PBEsol gives NbS (Cm) a calculated band gap of 0.00 eV.
optPBE-vdW predicts that BeZn₂Ge₃As₆ (C2) has an average volume per atom of 22.7 Å^3/atom.
PBEsol predicts that ScCuSn (P6₃mc) (remark: doubtful) has a ρab (phonon-limited, 300 K) of 14.97 μΩ cm, a c-axis resistivity due to electron-phonon scattering at room temperature of 40.94 μΩ cm, a λ of 0.070 and a mean free path of electrons at room temperature of 27.75 nm.
PBEsol gives Rh₂CuPb (Fm3̄m) an average volume per atom of 15.1 Å^3/atom.
PBEsol gives MgY₂SnO₆ (R3̄) a C13 of 51.23 GPa, a C33 of 140.6 GPa, a C44 of 59.04 GPa, an isotropic Poisson ratio (VRH) of 0.259, a longitudinal acoustic velocity (polycrystalline average) of 5.934 km/s and a vt (polycrystal) of 3.382 km/s.
HSE06 predicts that Ag2In2SeS3 (C2) (+1.5% biaxial strain in the (001) plane) has a calculated band gap of 1.36 eV.
PBEsol gives Sr4S2BrCl3 (Cm) a K0 of 15 GPa.
r2SCAN gives CdRh₂O₄ (Fd3̄m) a ρ of 7.462 g/cc, an average nearest-neighbor distance of 2.071 Å, a lattice constant a of 8.795 Å and an average Cd-site bond length (4 nearest neighbors) of 2.177 Å. When it is measured, a = 8.781 Å (spinel).
r2SCAN gives Tl₂NaInF₆ (I4/m) (remark: doubtful) a hole eff. mass (directional harmonic avg.) of 2.223 m_0.
PET-MAD-S 1.6+D3(BJ) (machine-learned potential) gives Cd3Hg2Zn3S8 (P3m1) (-1% biaxial strain in the (0001) plane) a lowest Γ-point phonon frequency excluding acoustic modes (imaginary reported as negative) of 14.19 cm⁻¹.
AM05 predicts that B₃P₂Sb (P3m1) (-0.75% biaxial strain parallel to (0001)) has an average volume per atom of 13.4 Å^3/atom.
PET-MAD-S 1.6 (machine-learned potential) predicts that SiGe₇ (P4̄m2) (external pressure of 2 GPa) has a lowest Γ-point phonon frequency excluding acoustic modes (imaginary reported as negative) of 67.31 cm⁻¹.